DFT results

## monoclinic ZrO2 (space group P21/c), Cl on O's site next to La on Zr's site, charge +1, spin 1/2, on the O site with 3 Zr at a mean 2.09 Å, about C1 symmetry, nucleus: Zr with 6 O at 2.04 to 2.23 Å and 1 Cl at 2.60 Å, 4.94 Å from the atom with the most spin
PBEsol on HSE06 geometries results
remark: this charge is never the stable one
quadrupolar coupling constant of ⁹¹Zr: -42.9 MHz
site spin magnetisation (Voronoi-cell integration): 0.017 electrons